First-principles data

formula; case; theory; remark; dopant solution energy (rocksalt SrO consumed, monoclinic HfO2 formed) [eV per Sr]
a free-standing (111) film of 6 cation layers cut from polar orthorhombic (Pca21) Hf0.5Zr0.5O2; polar axis c, Hf and Zr in alternate planes, with 1 × (OH⁻ added on the positive face and H⁺ added on the negative face), doped with 1 Sr for Hf and 1 O vacancy per 45 Å² cell, dopants in the middle layers; r2SCAN+rVV10; "not checked against measurements; the doped film is only metastable; includes a rearrangement of a face"; 1.064